crystal; symmetry; case; theory; remark; result
Cu(111) (clean surface); -; "tricarbonyl(trimethylenemethane)ruthenium adsorbed on a full inhibitor layer of ethanol (bound by EtOH → C2H5O* + ½ H2; 4.7 per nm²), less one molecule per cell,, A = 1.48 nm², P = 10 Pa"; transition-state theory on r2SCAN+rVV10; "not checked against measurements; the inhibitors move aside, over an unknown barrier; with estimated vibrations"; common logarithm of the fraction of sites occupied by the intact molecule at equilibrium at 250 °C, disregarding reactions -8.6
cubic CoAl; Pm-3m; slip by 1/2[1-11] on the (110) plane, 2% biaxial compressive strain in the plane; PBEsol on r2SCAN geometries; not checked against measurements; unstable SFE with both in-plane and out-of-plane relaxation 1291 mJ/m²
interstitial O in a-InGaZnO4 at a reduced density of 4.75 g/cm³; -; relative to (1/2)O2 with E_F at the CB minimum, site whose relaxed q = 0 state is a peroxy group, bonds in Å: first O to Zn 1.92 and In 2.20, second O to In 2.14 and 2.31; DFT-r2SCAN; "a learned potential made the glass; not checked against measurements, and a related check on crystals missed; one site in one model"; E^f (q = -2) -0.76 eV
dissociative ionization of gaseous Sn(GeH3)Cl3 to SnCl3⁺ + GeH3 + 2e⁻ by electron impact; -; -; r2SCAN-D4//ωB97X-D3(BJ); not checked against measurements; thermodynamic threshold (T = 0 K) 11.25 eV
scission of the Si-N bond of SiF3-NHSiH3 (a Si3N4 model cluster) by HF2⁻ in aqueous solution; -; no further explicit waters, etchant at 1 mol/L, associative path; PBE0-D3(BJ)/SMD//B3LYP-D4; "this method missed its lab check; with so few waters the separated reactants lie too high, so the etchant seems too reactive; ωB97M-V's Si-N barriers are far below those from measured etch rates"; "activation free energy at 25 °C (largest rise from the reactants or any earlier minimum) 38.4 kJ mol⁻¹; log10 k (Eyring, per bond, k in s⁻¹, 25 °C, 1 M etchant) 6.1"
anatase TiO2; I41/amd; Cu on Ti's site, charge +2, spin 5/2, about Cs symmetry, nucleus: Cu with 6 O at 1.93 to 2.01 Å, part of the defect and with the most spin; DFT-HSE06; "transition-metal guests' couplings missed their lab check; a lower, rearranged state exists; much of the isotropic part may be the PAW potential's error; the orbital term is left out, and may be large"; A_iso(⁶³Cu) -142 MHz
amorphous oxide of In and Zn in the atomic ratio 1:1; -; "In atom (with a share of the trapped electrons; neighbours O at 2.18, 2.23, 2.25 and 2.60 Å; nearest metal In at 3.07 Å; 1.58 Å from the defect) at an O vacancy holding one H (charge -1; as H on metal; the missing O was bonded to 2 In and 1 Zn; nearest metals In at 1.6 Å, In at 1.8 Å, Zn at 2.3 Å, In at 3.2 Å and In at 3.3 Å)"; HSE06 on r2SCAN geometries; "such values missed their lab check, which had only other elements; a learned potential made the glass; the structure isn't a minimum in HSE06; it may ionize in a larger cell; metals trap two of the electrons, and in HSE06 such forms are almost never as stable as charge +1"; "indium-115 quadrupolar coupling C_Q -270 MHz; EFG tensor asymmetry 0.57"
Cl⁻ + TiOCl dissociation channel of isolated TiOCl2⁻; -; -; ωB97M-V//ωB97X-D3(BJ); "not checked against measurements; unsure, as CCSD(T) disagrees"; energy of dissociation at 0 K 3.45 eV
zinc-blende GeSi; F-43m; La on Ge's site, in the growth that favours it most, with chemical potentials relative to the elements of -2.26 eV for La and 0 eV for Ge; r2SCAN with HSE06 band edges; "not converged with the cell's size; not checked against measurements"; "defect formation energy at the valence band maximum (q = +1) 4.37 eV; defect formation energy at the valence band maximum (q = 0) 4.68 eV; defect formation energy at the valence band maximum (q = -1) 5.16 eV; defect formation energy at mid-gap 4.61 eV"
hexagonal Co; P63/mmc; randomly distributed N interstitials, 3.1 defects per 100 lattice sites, initialized ferromagnetically; DFT-PBEsol; -; "typical spacing from one nitrogen atom to the closest other nitrogen atom 4.85 Å; typical distance d(N–Co) to the closest Co atom 1.82 Å; typical spacing from one cobalt atom to the closest other cobalt atom 2.41 Å"
amorphous SiO2 with 4.1 OH/nm²; -; reaction MoCl5 → MoCl4* + Cl*, 1.45 nm² supercell; r2SCAN+rVV10; "this method missed its lab check on barriers; one patch of a glass that a learned potential made; the slab has a lower form"; "ΔE‡ (from the adsorbed state) 3.03 eV; E_TS − E(separated reactants) 1.95 eV"
Ru(0001) (clean surface); -; reaction AlCl3 → AlCl2* + Cl*, A = 1.01 nm², P = 10 Pa; transition-state theory on rev-vdW-DF2//r2SCAN+rVV10; "this method missed its lab check on sticking probabilities; the product can fall back, so it assumes a further step that takes 1 s"; "log10 of the site-normalized net reaction rate in s⁻¹ at 150 °C, with competing channels neglected 3.2; log10 of the site-normalized net reaction rate in s⁻¹ at 250 °C, with competing channels neglected 2.6; log10 of the site-normalized net reaction rate in s⁻¹ at 350 °C, with competing channels neglected 2.2; log10 of the site-normalized net reaction rate in s⁻¹ at 450 °C, with competing channels neglected 1.9"
wurtzite BeO; P63mc; B_{Be}, ground-state configuration in each charge state; DFT-r2SCAN; not checked against measurements; "E(-/+) - E_VBM 6.62 eV; pressure coefficient of the (+1/-1) charge transition level with respect to the valence band edge 24 meV/GPa; ∂(E_CBM − ε(+1/-1))/∂P 25 meV/GPa"
gaseous B(AsH3)⁻; -; triplet, in loosely held pieces, anion of: (arsine)boron; ωB97X-D3(BJ); -; d(B–As) 3.438 Å
C49 HfSi2; Cmcm; -; PBEsol + Boltzmann transport; the same calculation in r2SCAN missed its lab check; "a-axis phonon-limited resistivity at 373 K 17.6 μΩ·cm; phonon-limited electrical resistivity along b at 373 K 44.1 μΩ·cm; ρ_ph along the c axis at 373 K 14.9 μΩ·cm; ρ_ph,avg at 373 K (average over directions) 20.4 μΩ·cm"
Mo/TaN/Mo trilayer of bcc Mo(110) and approximately 20 Å of TaN quenched from the melt; -; lowest-E of 3 small models, layers in order from the bottom up, parallel close-packed rows; DFT-r2SCAN; a learned potential made the glass; "average Bader charge of N atoms in the interlayer -1.68 e; average Bader charge of Ta atoms in the interlayer 1.60 e"